First-principles data

Calculations on a defect pair of a hydrogen interstitial defect and a substitutional phosphorus impurity at the silicon site (Hᵢ–P_Si) in 4H-carborundum (4H polytype, charge +1, spin 1/2, on the hexagonal site of Si, about C3v symmetry, nucleus: C with 1 H at 1.09 Å and 3 Si at 1.86 Å, 2.84 Å from the atom with the most spin) with HSE06 (remark: this charge is never the stable one) yield an isotropic ¹³C hyperfine coupling a of 25.2 MHz, an axial ¹³C hyperfine coupling b (A∥ = a + 2b) of 6.78 MHz, a net spin on the atom (in its Voronoi cell) of 0.047 electrons, a net s spin on the atom (in its PAW sphere) of 0.005 electrons and a net p spin on the atom (in its PAW sphere) of 0.037 electrons.
Calculations on an oxygen-vacancy complex (Vac_C–O_C) in cubic diamond (carbon) (charge 0, spin 1, about C3v symmetry, nucleus: C with 4 C at 1.49 to 1.55 Å, 1.49 Å from the atom with the most spin, mean of 3 alike) with DD-PBE0 on HSE06 geometries yield an isotropic ¹³C hyperfine coupling a of -9.23 MHz, an axial ¹³C hyperfine coupling b (A∥ = a + 2b) of 0.65 MHz and a net spin on the atom (in its Voronoi cell) of -0.006 electrons.
With r2SCAN on HSE06 geometries, we obtain for a substitutional carbon impurity at the aluminum site (C_Al) in 2H-aluminium nitride (charge -2, spin 1/2, about Cs symmetry, nucleus: C with 2 N at 1.53 Å and 2 Al at 2.13 Å, part of the defect and with the most spin) (remark: this charge is never the stable one; in a test radical the isotropic part was over 25% off the all-electron value) an isotropic ¹³C hyperfine coupling a of 324 MHz and an axial ¹³C hyperfine coupling b (A∥ = a + 2b) of 75.1 MHz.